[r2SCAN meta-GGA] In3P2As (#71): volume = 21.5 Å³ per atom
[r2SCAN meta-GGA] VGe2 (#62): volume = 15.2 Å³ per atom
[rVV10] CHI3 (#173), external pressure of 3 GPa: volume = 24.9 Å³ per atom
[SevenNet-l3i5 (machine-learned potential)] Ge5Si4C (#44), +0.5% (001) biaxial strain: volume = 19.7 Å³ per atom
[HISS] VNi2Al (#123): volume = 11.5 Å³ per atom
[DFT (PBEsol)] Fr3CuAg2Sb2 (#12): volume = 36.2 Å³ per atom
[HSE06 hybrid DFT] Li2BaGeO4 (#121): volume = 12.9 Å³ per atom
[WC] RuPd3 (#221): volume = 14.3 Å³ per atom